According to r²SCAN+D3(BJ), AuAlS2 [Pccm] has a volume per atom of 22.0 Å³/atom.
At the PET-MAD-S 1.6 (machine-learned potential) level, ordered In0.5Al0.5P [P-4m2] shows a volume per atom of 23.0 Å³/atom.
At the r²SCAN+D3(BJ) level, 3R-NbS2 (strained +1.5% in shear between [11-20] and [0001]) shows a min. optical phonon freq. at Γ (imag. as negative) of 218.7 cm-1.
At the hybrid DFT (HSE06) level, RbN3 [P4/mmm] (lattice fixed to that of CsN3) shows an average nearest-neighbour interatomic distance of 1.712 angstrom and a mean bond length between the Rb site and its 8 nearest neighbours of 3.320 angstrom.